Simulation summary

WC gives Pb2Sn2SSe3 (Pmm2) (uniaxial strain ∥ [010]: -1.5%) an E(ε) − E(0) of 2.850 meV/atom and a uniaxial stress (tension positive) of -2.333 GPa.
r2SCAN meta-GGA predicts that AgGa3As2Se2 (P-4m2) ((110) plane strained biaxially by +2.4%, remaining dimensions unchanged) has an E(ε) − E(0) of 11.59 meV/atom and an average in-plane stress (tensile positive) of 3.052 GPa.
r2SCAN meta-GGA predicts that MgHg3S2Te2 (R3m) (ε_biax = -1% in the (0001) plane) has an E(ε) − E(0) of 1.462 meV/atom and an average in-plane stress (tensile positive) of -0.775 GPa.
EAM (force field) gives TaMo5 (P2/m) (uniaxial strain ∥ [100]: -2%) an E(ε) − E(0) of 5.910 meV/atom and a uniaxial stress (tension positive) of -5.903 GPa.
DFT (PBEsol) predicts that ZnO (F-43m) (-1.2% uniaxial strain along [001]) has an E(ε) − E(0) of 0.296 meV/atom and a uniaxial stress (tension positive) of -0.632 GPa.
optPBE-vdW predicts that ZrSe5 (Cmcm) (uniaxial strain ∥ [001]: -2.4%) has an E(ε) − E(0) of 3.459 meV/atom and a uniaxial stress (tension positive) of -1.663 GPa.
HSE06 hybrid DFT predicts that Ca2AuCuP2 (P-6m2) (ε_biax = +1% in the (10-10) plane) has an E(ε) − E(0) of 1.698 meV/atom and an average in-plane stress (tensile positive) of 1.321 GPa.
CAM-B3LYP predicts that chalcopyrite AgTlSe2 (ε_biax = -2.25% in the (100) plane) has an E(ε) − E(0) of 4.358 meV/atom and an average in-plane stress (tensile positive) of -1.049 GPa.
PET-OMAD-S (machine-learned potential) gives ZnHgSeTe (P3m1) (ε_biax = +3% in the (001) plane) an E(ε) − E(0) of 13.16 meV/atom and an average in-plane stress (tensile positive) of 2.351 GPa.
PET-OMat-S (machine-learned potential) predicts that PtCoO2 (R-3m) (+1.5% biaxial strain in the (10-10) plane) has an E(ε) − E(0) of 6.783 meV/atom and an average in-plane stress (tensile positive) of 6.787 GPa.
DFT (PBEsol) predicts that zincblende gallium(III) nitride (ε_biax = -0.8% in the (001) plane) has an E(ε) − E(0) of 1.237 meV/atom and an average in-plane stress (tensile positive) of -2.104 GPa.
DFT (PBEsol) predicts that aluminum arsenide (ε_biax = -1% in the (111) plane) has an E(ε) − E(0) of 2.369 meV/atom and an average in-plane stress (tensile positive) of -1.631 GPa.
r2SCAN meta-GGA predicts that wurtzite InP (P63mc) (+1.5% uniaxial strain along [1-100], other dimensions held) has an E(ε) − E(0) of 2.114 meV/atom and a uniaxial stress (tension positive) of 1.749 GPa.
PET-MAD-S 1.6 (machine-learned potential) predicts that WC-type hafnium monosulfide ((11-20) plane strained biaxially by +2.4%, remaining dimensions unchanged) has an E(ε) − E(0) of 21.66 meV/atom and an average in-plane stress (tensile positive) of 8.134 GPa.
CHGNet 0.3.0 (machine-learned potential) predicts that TaNbPt2Pd8 (C2/m) (+4.5% strain along the [100] axis, no transverse cell relaxation) has an E(ε) − E(0) of 17.15 meV/atom and a uniaxial stress (tension positive) of 7.136 GPa.
vdW-DF-C09 predicts that scheelite-type calcium molybdate ((110) plane strained biaxially by +1%, remaining dimensions unchanged) has an E(ε) − E(0) of 1.570 meV/atom and an average in-plane stress (tensile positive) of 1.936 GPa.
PBEsol+D3(BJ) predicts that aluminum nitride (F-43m) (uniaxial strain ∥ [001]: +3%) has an E(ε) − E(0) of 5.129 meV/atom and a uniaxial stress (tension positive) of 5.756 GPa.
rVV10 predicts that HfZrTiS6 (Cm) (uniaxial strain ∥ [010]: -2.4%) has an E(ε) − E(0) of 5.317 meV/atom and a uniaxial stress (tension positive) of -3.305 GPa.
PET-OMat-S (machine-learned potential) gives Pt2InF8 (C2/m) (ε_biax = +3% in the (010) plane) an E(ε) − E(0) of 7.508 meV/atom and an average in-plane stress (tensile positive) of 2.250 GPa.
r2SCAN meta-GGA predicts that Ge3Si6C (Cm) (uniaxial strain ∥ [001]: +3%) has an E(ε) − E(0) of 10.68 meV/atom and a uniaxial stress (tension positive) of 6.017 GPa.
DFT (PBEsol) gives KBr2 (C2/m) ((100) plane strained biaxially by +4.5%, remaining dimensions unchanged) an E(ε) − E(0) of 11.11 meV/atom and an average in-plane stress (tensile positive) of 0.911 GPa.
MEAM (force field) gives hexagonal close-packed titanium (uniaxial strain ∥ [1-100]: -2.4%) an E(ε) − E(0) of 4.000 meV/atom and a uniaxial stress (tension positive) of -3.065 GPa.
MACE-MPA-0 (machine-learned potential) predicts that SrHfO3 (Cmcm) (+3% biaxial strain in the (010) plane) has an E(ε) − E(0) of 22.32 meV/atom and an average in-plane stress (tensile positive) of 8.392 GPa.
HSE06 hybrid DFT gives InGa3As2Sb2 (R3m) (+1.5% biaxial strain in the (11-20) plane) an E(ε) − E(0) of 5.066 meV/atom and an average in-plane stress (tensile positive) of 1.934 GPa.
PET-MAD-S 1.6 (machine-learned potential) predicts that SnGe3Si6 (I-4m2) (uniaxial strain ∥ [110]: -2%) has an E(ε) − E(0) of 2.272 meV/atom and a uniaxial stress (tension positive) of -1.639 GPa.
CHGNet 0.3.0 (machine-learned potential) gives Co3Al2Ge2 (Immm) (ε_biax = -1% in the (100) plane) an E(ε) − E(0) of 1.454 meV/atom and an average in-plane stress (tensile positive) of -1.795 GPa.
SevenNet-l3i5 (machine-learned potential) predicts that ZnIn2TiO6 (R3) (uniaxial strain ∥ [0001]: -1.5%) has an E(ε) − E(0) of 0.444 meV/atom and a uniaxial stress (tension positive) of -0.699 GPa.
CHGNet 0.3.0 (machine-learned potential) predicts that Ba2CuAu (P63/mmc) (uniaxial strain ∥ [1-100]: -0.75%) has an E(ε) − E(0) of 0.134 meV/atom and a uniaxial stress (tension positive) of -0.145 GPa.
r2SCAN meta-GGA predicts that Cd5SeTe4 (R3m) (ε_biax = -2% in the (0001) plane) has an E(ε) − E(0) of 6.332 meV/atom and an average in-plane stress (tensile positive) of -1.522 GPa.
r2SCAN meta-GGA gives K2PtS2 (Immm) (ε_biax = +3% in the (010) plane) an E(ε) − E(0) of 13.07 meV/atom and an average in-plane stress (tensile positive) of 2.807 GPa.
rev-vdW-DF2 gives RuAl2 (Fddd) (+1% biaxial strain in the (100) plane) an E(ε) − E(0) of 3.181 meV/atom and an average in-plane stress (tensile positive) of 3.566 GPa.
PET-OMat-S (machine-learned potential) predicts that Sc2TeS (R3m) (ε_biax = -1% in the (11-20) plane) has an E(ε) − E(0) of 2.077 meV/atom and an average in-plane stress (tensile positive) of -1.619 GPa.